With Stillinger-Weber (force field), we obtain for CdZn5Se3Te3 in P3m1 a min. optical phonon freq. at Γ (imag. as negative) of 30.63 1/cm.

With r2SCAN meta-GGA, we obtain for InGaAlN3 in Pmm2 a min. optical phonon freq. at Γ (imag. as negative) of 85.47 1/cm, a direction-averaged lattice contribution to the thermal conductivity at 300 K of 63.84 W m⁻¹ K⁻¹ and a mean κ$_{lat}$ of the monoisotopic crystal at T = 300 K of 65.37 W m⁻¹ K⁻¹.